{"compound": "GaAs (dopant: Be, doping density: 10^20.5/cm³, growth: 1000 °C at anion share 0.67)", "method": "VASP (PBEsol with hybrid band edges)", "remark": "in holes, at the solubility limit", "log10 of the doping limit per cm³": 20.36}
{"compound": "ZnBaO2", "space_group": "No. 152", "system": "vacant oxygen site (VO)", "method": "r2SCAN, against HSE06's band edges", "defect's donor level, below the conduction-band bottom [eV]": 1.52, "defect's deepest level, from the nearer band edge [eV]": 1.92}
{"compound": "GaSe (dopant: P, doping density: 10^18.25/cm³, growth: 650 °C at anion share 1)", "method": "VASP (PBEsol)", "remark": "in holes, at the solubility limit", "log10 of the doping limit per cm³": 17.28}
{"compound": "Li2Al2TeO7", "space_group": "R32", "method": "r2SCAN+rVV10", "calculated band gap [eV]": 2.39}